compound & space group & system & experiment & functional & remark & result \\
\hline
Ag2CdGeSe2Te2 & Fmm2, #42 & - & - & HISS+SOC & - & calculated minimum direct energy gap 0.622 eV \\
ScTi2NbC4 & Imma & - & - & hybrid DFT (HSE06) & - & enthalpy of formation -0.86 eV per atom \\
(010)-oriented Sc4NS surface & C2/m, #12 & 8.4 Å slab & - & BEEF-vdW & - & work function Φ 3.27 eV \\
nickel selenide NiSe & R-3m, #166 & two-dimensional crystal, layer count 4 & - & DFT (r2SCAN) & - & work function Φ 4.85 eV \\
iridium palladium cobalt silicide IrPdCo2Si2 & P4mm, #99 & - & - & DFT-LDA & doubtful & average volume per atom 12.0 Å^3/atom \\
(001)-oriented intermetallic UBi2 surface & P4/nmm, #129 & 8.8 Å slab & - & DFT (PBEsol) & not the ground state & surface energy per unit area 0.62 J/m^2 \\
Mn4Cr3Ru & Pmmm & - & - & OFR2 & doubtful & enthalpy of formation 0.04 eV per atom \\
ilmenite-type ZnSiO3 & R-3, #148 & Ag dopant on a Zn site, substituted fraction x = 1/8 & - & DFT (r2SCAN) & - & lattice parameter a 4.762 Å; lattice parameter c 13.97 Å; mean dopant-site bond length (CN = 3) 2.131 Å; volumetric strain based on volume per atom 2.060 % \\
cadmium sulfide CdS & R3m, #160 & (11-20) facet, 4.1 Å slab & CdS (P63mc): electron affinity = 4.5 eV (approximate value) & DFT (PBEsol) & - & CBM depth below vacuum 3.83 eV \\
silver tungsten oxide Ag2W2O7 & P-1, #2 & Mo dopant on a W site (5-fold site), substituted fraction x = 1/8 & - & hybrid DFT (HSE06) & - & calculated widest band gap in the vicinity of the Fermi level 3.411 eV; calculated energy gap between occupied and unoccupied states 3.411 eV \\
(001)-oriented intermetallic Au3Ag2Zn2 surface & C2/m, #12 & 12.6 Å slab & - & hybrid DFT (HSE06) & - & calculated E_gap 0.00 eV \\
manganese phosphide Mn3P & Cmcm, #63 & - & - & hybrid DFT (HSE06) & not the ground state; doubtful: it includes the strain energy of another functional's geometry & enthalpy of formation 0.06 eV per atom \\
Cu2AlTeSe2 & Cmc21, #36 & - & - & MACE-MPA-0 (machine-learned potential) & without LO-TO splitting & top zone-centre optical mode 325 cm-1 \\
indium gallium aluminum antimonide In3Ga2AlSb6 & P-4m2, #115 & Sn dopant on a Ga site, substituted fraction x = 1/4 & - & mBEEF & doubtful: it includes the strain energy of another functional's geometry & substitution energy E_sub 0.75 eV \\
RuAg2SOF4 & Cm & - & - & rev-vdW-DF2 & - & ⟨dNN⟩ for S 2.191 Å \\
In2AlNAs2 & P3m1, #156 & - & - & DFT (PBEsol) & - & enthalpy of formation -0.05 eV per atom \\